First-principles data

| compound | space group | system | method | remark | result |
|---|---|---|---|---|---|
| amorphous As2Se3 | - | reaction Se-Se + H2O → Se-OH + H-Se of one molecule with one Se-Se bond, at one 2.31 Å bond picked as typical, with the attacked Se bonded to 1 Se and 1 As, and the leaving Se to 1 Se and 1 As at an angle of 103° to the bond, with the molecule beside it, before it reacts | r2SCAN+rVV10 | a learned potential made the glass | Bader effective charge of the Se being attacked -0.20 e; Bader effective charge of the departing Se atom -0.14 e; QTAIM charge of the molecule's O atom -1.30 e; QTAIM charge of the transferred H atom 0.62 e |
| PtAl2 | Fm-3m | Fe on Al's site | r²SCAN | - | QTAIM atomic charge q(Fe) 0.67 e; Fe magnetic moment 3.18 μ_B; trace of the relaxation volume tensor -1.2 Å^3; nearest Fe–Pt separation 2.54 angstrom; nearest Fe–Al separation 2.96 angstrom |
| Si4O5N2 on Si(001) | - | Si atom (bonded to 1 H at 1.49 Å and 3 Si at 2.29 to 2.34 Å; bonded to the added H; 0.9 Å into the Si from the interface) at interstitial H (charge -1; 1.0 Å into the Si from the interface) in a stack | HSE | one small model of the interface; a bond of the stack has broken | ground-state intrinsic atomic orbital (IAO) charge on the silicon atom 0.01 e |
| AlCl2I adsorbed on Al/Cu-terminated η2-CuAl(001) (axes b < c < a) | - | - | optB88-vdW//rev-vdW-DF2 | the same calculation in rev-vdW-DF2 missed its lab check on binding energies | ΔG of adsorption at 200 °C and a pressure of 10 Pa, harmonic adsorbate model -1.02 eV; ΔG of adsorption at 300 °C and a pressure of 10 Pa, harmonic adsorbate model -0.75 eV; ΔG of adsorption at 400 °C and a pressure of 10 Pa, harmonic adsorbate model -0.48 eV |